DFT results

According to DFT-r2SCAN, the (010) surface of ordered InP0.5Sb0.5 (Ima2) (t_film = 11.0 Å) has an ionization potential of 4.83 eV.
At the SCAN+rVV10 level, a sheet of TeAsCl (remark: doubtful) shows an ionization potential of 7.10 eV.
At the DFT (LDA) level, the (11-20) surface of Al5As3Sb2 (R3m) (6.2 Å film) shows an ionization potential of 5.33 eV.
According to DFT-PBEsol, the (101) surface of tetragonal GdNbO4 (t_film = 14.2 Å) has an ionization potential of 5.41 eV.
At the DFT-HSE06 level, the (110) surface of Na3BrI2 (I4/mmm) (t_film = 12.6 Å) shows an ionization potential of 6.75 eV.
At the DFT-r2SCAN level, the (100) surface of FrGaSSe (P-1) (t_film = 5.5 Å) shows an ionization potential of 4.93 eV.
At the PBE0@PBE level, a 2D sheet of HfS2 (hafnium sulfide) shows an ionization potential of 7.32 eV.
At the DFT-r2SCAN level, the (100) surface of Si2CSn (Fmm2) (t_film = 9.2 Å) shows an ionization potential of 5.02 eV.
According to DFT (LDA), a 2D sheet of CdI2-type VBr2 (P-3m1) (2-layer stack) (remark: not the ground state) has an ionization potential of 4.61 eV.
According to DFT (LDA), the (100) surface of ordered AlP0.2Sb0.8 (I-4) (t_film = 14.2 Å) has an ionization potential of 4.90 eV.
At the optB88-vdW level, the (100) surface of AuInTe2 (gold indium telluride) (P21) (t_film = 20.5 Å) shows an ionization potential of 5.25 eV.
According to DFT-PBEsol, the (100) surface of SrSeO4 (Cmcm) (11.2 Å film) has an ionization potential of 7.52 eV.
At the EV93 level, the (100) surface of Pr2NBi (P4/nmm) (4.6 Å film) shows an ionization potential of 2.52 eV.
At the r²SCAN+rVV10 level, the (001) surface of ScSe2 (scandium selenide) (C2/m) (t_film = 5.2 Å) shows an ionization potential of 5.51 eV.
According to optPBE-vdW, the (110) surface of Ba2Sn3O8 (barium tin oxide) (C2/m) (t_film = 5.7 Å) has an ionization potential of 5.04 eV.
At the DFT (LDA) level, the (11-20) surface of alpha-Zr2N2S (t_film = 5.4 Å) shows an ionization potential of 4.35 eV.
At the DFT-HSE06 level, the (100) surface of NaAlSe2 (sodium aluminum selenide) (I4/mcm) (t_film = 3.8 Å) shows an ionization potential of 6.53 eV.
According to DFT (LDA), a sheet of SnAt2 (P63mc) (1 layer) has an ionization potential of 5.81 eV.
At the DFT-PBEsol level, the (110) surface of SnHg3Se4 (tin mercury selenide) (Pmn21) (t_film = 11.4 Å) shows an ionization potential of 4.72 eV.
At the r²SCAN+rVV10 level, the (001) surface of TlMnCl3 (thallium manganese chloride) (Pnma) (t_film = 7.2 Å) shows an ionization potential of 5.91 eV.
According to r²SCAN+D3(BJ), the (11-20) surface of InGa2BAs4 (R3m) (t_film = 5.9 Å) has an ionization potential of 4.78 eV.
At the HSE03 level, the (110) surface of Mg2ZnN2 (magnesium zinc nitride) (I4/mmm) (t_film = 8.8 Å) shows an ionization potential of 4.75 eV.
According to DFT-r2SCAN, a 2D sheet of HfSnPtSe6 (hafnium tin platinum selenide) has an ionization potential of 6.08 eV.
At the mBEEF level, the (010) surface of GaAlPSb (Cm) (t_film = 10.2 Å) shows an ionization potential of 5.17 eV.
According to DFT-HSE06, the (11-20) surface of NaBeP (P63/mmc) (7.3 Å film) has an ionization potential of 5.05 eV.
At the DFT-HSE06 level, the (100) surface of CaNi2O5 (calcium nickel oxide) (Pmmn) (t_film = 7.2 Å) shows an ionization potential of 6.40 eV.
According to r²SCAN+D4, the (100) surface of MgZn2Te3 (I-4m2) (4.4 Å film) has an ionization potential of 5.75 eV.
According to HSE12s, the (010) surface of CdHg2SeTe2 (Cmc21) (t_film = 3.9 Å) has an ionization potential of 5.67 eV.
At the HSE12 level, the (010) surface of Al3BNP3 (Cm) (t_film = 5.2 Å) shows an ionization potential of 5.78 eV.
According to HSE06+D3(BJ), a 2D sheet of HfSn4S9Se (Cm) (1L nanosheet) has an ionization potential of 6.82 eV.
At the DFT-HSE06 level, the (001) surface of Ge3Si2 (I41/amd) (13.9 Å film, hydrogen-capped) shows an ionization potential of 4.98 eV.
According to DFT (LDA), a 2D sheet of Bi2SSe2 (R3m) (2-layer stack) (remark: doubtful) has an ionization potential of 6.41 eV.